MgLa4Ag2Zn in R-3m, +0.5% uniaxial strain along [0001] by HSE06 hybrid DFT => density of electronic states g(E) within roughly 0.2 eV on either side of the Fermi level 0.927 states/eV per atom, strain-induced change in total energy 0.146 meV per atom, tension-positive uniaxial stress 0.327 GPa
CoScSi2Ti in C2/m, under biaxial strain of +3% in the (100) plane, other dimensions fixed by DFT (PBEsol) => density of electronic states g(E) within roughly 0.2 eV on either side of the Fermi level 0.682 states/eV per atom, strain-induced change in total energy 26.26 meV per atom, direction-averaged in-plane stress σip (positive for tension) 9.190 GPa
OPt2Se in P4/mmm by DFT (PBEsol) => density of electronic states g(E) within roughly 0.2 eV on either side of the Fermi level 0.607 states/eV per atom, average Fermi velocity 7.276 10⁵ m/s, elastic stiffness c11 205.2 GPa, elastic stiffness c12 204.3 GPa, elastic stiffness c13 100.4 GPa, elastic stiffness c33 366.8 GPa
AlV3 in P4/mmm by HSE06 hybrid DFT => density of electronic states g(E) within roughly 0.2 eV on either side of the Fermi level 0.469 states/eV per atom, average Fermi velocity 3.181 10⁵ m/s, E − E(P63/mmc) -77.37 meV per atom
Pt2Se3TaTe3 in Cm, at 8 GPa by r2SCAN+D3(BJ)-ATM+SOC => density of electronic states g(E) within roughly 0.2 eV on either side of the Fermi level 0.484 states/eV per atom
Co6MoTi in P-6m2, at 8 GPa by AM05 => density of electronic states g(E) within roughly 0.2 eV on either side of the Fermi level 0.920 states/eV per atom
CdN2Si in R-3m, with the lattice vectors of CdCN2 by HSE06 hybrid DFT => density of electronic states g(E) within roughly 0.2 eV on either side of the Fermi level 0.087 states/eV per atom
CsLiHg4Bi2 in P3m1 by DFT (PBEsol) => density of electronic states g(E) within roughly 0.2 eV on either side of the Fermi level 0.351 states/eV per atom
CoPdTi2 in Pm by vdW-DF-cx => density of electronic states g(E) within roughly 0.2 eV on either side of the Fermi level 0.907 states/eV per atom, average Fermi velocity 2.343 10⁵ m/s
PtAu8 in I4/mmm by rev-vdW-DF2 => density of electronic states g(E) within roughly 0.2 eV on either side of the Fermi level 0.303 states/eV per atom
MoRu5Si4 in P4/mmm by r2SCAN+rVV10 (remark: doubtful) => density of electronic states g(E) within roughly 0.2 eV on either side of the Fermi level 0.230 states/eV per atom
NbSiV2 in Ama2 by r2SCAN+SOC => density of electronic states g(E) within roughly 0.2 eV on either side of the Fermi level 1.237 states/eV per atom
Ag2CaGeO4 in I222 by DFT-LDA => density of electronic states g(E) within roughly 0.2 eV on either side of the Fermi level 0.074 states/eV per atom
KO6Ru2Sc in P4/mmm by DFT (PBEsol) => density of electronic states g(E) within roughly 0.2 eV on either side of the Fermi level 0.578 states/eV per atom
Ga2LaYZn2 in P-3m1 by HSE03 => density of electronic states g(E) within roughly 0.2 eV on either side of the Fermi level 0.385 states/eV per atom
La4Co4AlGa in C2 by DFT (PBEsol) => density of electronic states g(E) within roughly 0.2 eV on either side of the Fermi level 0.855 states/eV per atom